Computed values

formula, case, method, remark, energy of the final state relative to the neutral passivated site alone and H2S in the gas [eV]
"Si• with Ge, O and Si back bonds near the interface of HfO₂/SiO₂ on Si₀.₇₅Ge₀.₂₅(001) coherently strained to Si", "0.6 Å into the Si0.75Ge0.25 from interface 1, the upper (001) face of Si0.75Ge0.25 against SiO2, total charge 0, reaction: Si-H + H2S → Si-SH + H2", RPBE, one path at one site in one model; an end point may not be fully relaxed; the products have a lower arrangement; not checked against measurements, 1.25